DFT results

| formula | symmetry | case | method | calculated band gap [eV] | lab value |
|---|---|---|---|---|---|
| ordered Mg0.5Zn0.5S0.25Te0.75 | Cm, no. 8 | - | HSE06 | 2.04 | - |
| Ti5Re3 | P4/mmm | - | HSE06 | 0.00 | - |
| niobium(IV) oxide | P4_2/mnm, no. 136 | at the lattice parameters of TiO2 | HISS | 0.00 | unstrained NbO2 (I41/a): band gap = 0.88 eV |
| wurtzite boron monophosphide | - | -3.6% uniaxial deformation along [0001], cell otherwise fixed | GW (G0W0@r²SCAN) | 1.71 | unstrained BP (zinc blende, F-43m): band gap = 2.0 eV |
| LiZrPdGa | I-4m2 | - | evGW0@r²SCAN | 1.21 | - |
| AlN | Fm-3m | +1% biaxial strain in the (001) plane | LC-ωPBE | 11.37 | unstrained AlN (wurtzite, P63mc): band gap = 6.0 eV (300 K) |
| chalcostibite copper antimony disulphide | Pnma, no. 62 | biaxially strained by -1.2% in the (100) plane | BEEF-vdW | 0.86 | CuSbS2 (Pnma): band gap = 1.5 eV (direct, p-type) |
| tristrontium tungstate | C2/m, no. 12 | - | vdW-DF | 2.82 | - |